fluorinated alpha-Al2O3 (1-102) bearing 8.2 on-top F/nm² and 8.2 bridge-bonded F/nm², recoil ejection of AlF3 from the surface, kick along the outward normal to the group AlF3 as a whole with ligands that it shared with its neighbours, which has 3 Al-O and 4 F-Al bonds to the surface and whose Al lies 1.57 Å below the highest atom, 1.22 nm² cell at 0 K, one trajectory after a recoil of 9.952 eV / r²SCAN molecular dynamics (remark: may be off, as the trajectory didn't conserve energy well) / kinetic energy of the AlF3 along the normal (at 12.6 fs): 7.61 eV / kinetic energy of the AlF3 along the normal (at 24.73 fs): 4.87 eV / kinetic energy of the AlF3 along the normal (at 42.53 fs): 2.89 eV / kinetic energy of the AlF3 along the normal (at 62.77 fs): 1.96 eV / kinetic energy of the AlF3 along the normal (at 89.35 fs): 1.20 eV / kinetic energy of the AlF3 along the normal (at 121.43 fs): 0.91 eV